DFT results

Ba₃PoSe₂ in P3̄m1, No. 164
functional: r²SCAN+rVV10
number of 5p electrons per barium atom in filled states: 6.0
VBM-referenced center of mass of the occupied Ba 5p partial DOS: -12.70 eV
number of 6p electrons per polonium atom in filled states: 5.4
VBM-referenced center of mass of the occupied Po 6p partial DOS: -0.87 eV
number of 4p electrons per selenium atom in filled states: 5.5
VBM-referenced center of mass of the occupied Se 4p partial DOS: -1.55 eV

K₃Fe₂Cl₈ in P1̄, No. 2
functional: r²SCAN+U+rVV10
number of 3p electrons per potassium atom in filled states: 6.0
centre of gravity of the occupied K 3p states with respect to the Fermi energy: -13.16 eV
number of 3d electrons per iron atom in filled states: 6.0
centre of gravity of the occupied Fe 3d states with respect to the Fermi energy: -5.62 eV
number of 3p electrons per chlorine atom in filled states: 5.7
centre of gravity of the occupied Cl 3p states with respect to the Fermi energy: -3.05 eV